Task: estimate the DFT (PBEsol) result for Ge1 Si4 Sn1 (space group Imm2, orthorhombic) (under biaxial strain of -2.25% in the (001) plane).
Answer: cell length a 3.902 Å, lattice constant b 3.908 Å, lattice parameter c 17.29 Å, density ρ 3.825 g/cm^3, average nearest-neighbor distance 2.398 Å and shortest bond length from Sn to its first coordination sphere 2.529 Å